DFT results

At the r2SCAN+rVV10 level, Ba₂OTe (space group #129) shows a magnetic moment of 0.00 μ_B/atom.